Simulation summary

With PBEsol, we obtain for a MgCuP(112̄0) slab [#186] (9.9 Å film) (remark: doubtful: the cells may differ in a second way, such as a distortion that only some of them made, so their differences needn't come from the stated change) an electron affinity χ of 3.41 eV.